the reaction CH4* → CH3* + H* on Al-terminated RuAl(100) precovered with 5.6 CH3 per nm² (1.07 nm² cell) was studied in optB88-vdW//rev-vdW-DF2 (remark: the same calculation in rev-vdW-DF2 missed its lab check on clean surfaces' barriers), where its reaction barrier measured from the adsorbed reactant equals 1.57 eV, its transition-state level on the energy profile, with the gas-phase reactant as zero equals 1.36 eV and its ΔE_TS relative to the clean surface (gas-phase reference for both) equals -0.05 eV. Within optB88-vdW//rev-vdW-DF2, the O-transfer step from adsorbed POF3 to the Rh(111) surface, POF3* → PF3* + O* (remark: the same calculation in rev-vdW-DF2 missed its lab check) is found to have a reaction barrier measured from the adsorbed reactant of 0.10 eV and a transition-state level on the energy profile, with the gas-phase reactant as zero of -0.41 eV. Within r2SCAN+rVV10//rev-vdW-DF2, dissociation of adsorbed IrH(PF3)2 into adsorbed Ir(PF3)2 and an adsorbed H atom on Si-terminated IrSi(011) (axes b < a < c) (remark: the same calculation in rev-vdW-DF2 missed its lab check) is found to have a reaction barrier measured from the adsorbed reactant of 0.54 eV. the reaction CH2* → CH* + H* on Ir(111) precovered with 7.8 CH per nm² (1.03 nm² cell) was studied in RPBE//rev-vdW-DF2, where its reaction barrier measured from the adsorbed reactant equals 0.33 eV and its reverse activation barrier from the separately adsorbed products equals 0.47 eV. Within optB88-vdW//rev-vdW-DF2, MoO2Cl2(ad) → MoO2Cl(ad) + Cl(ad) on β-Mo2N(001) (Mo/N-terminated) (remark: the same calculation in rev-vdW-DF2 missed its lab check; it probably has a faster way to split) is found to have a reaction barrier measured from the adsorbed reactant of 0.35 eV and a transition-state level on the energy profile, with the gas-phase reactant as zero of -5.11 eV. Within rev-vdW-DF2, splitting of chemisorbed SiH3Cl into adsorbed SiH3 and a chlorine adatom on Si-terminated Mo3Si(110) (remark: this method missed its lab check) is found to have a reaction barrier measured from the adsorbed reactant of 0.22 eV and a transition-state level on the energy profile, with the gas-phase reactant as zero of -1.36 eV. Within r2SCAN+rVV10//rev-vdW-DF2, decomposition of surface-bound CN to atomic C and N on the silicon-terminated (110) facet of Mo5Si3 (remark: the same calculation in rev-vdW-DF2 missed its lab check) is found to have a reaction barrier measured from the adsorbed reactant of 2.12 eV. Within rev-vdW-DF2, the reaction Mo(CH2CHCH2)Cp(CO)2* → Mo(CH2CHCH2)Cp(CO)* + CO* on Mo(110) precovered with 2.9 CH2CHCH2 per nm² (1.75 nm² cell) (remark: this method missed its lab check on clean surfaces' barriers; the layer rearranges into a higher form than its reference, and a lower one may exist; an adsorbed state may be short-lived; the search may have missed a lower arrangement of the layer; only an estimate, as no saddle converged) is found to have a reaction barrier measured from the adsorbed reactant of 0.51 eV.